Computed values

| formula | symmetry | theory | avg. 1NN shell distance (Mg site) [Å] |
|---|---|---|---|
| Mg3PI3 | Pm | r²SCAN | 2.452 |
| Hg2MgSTe2 | Cm | r²SCAN | 2.427 |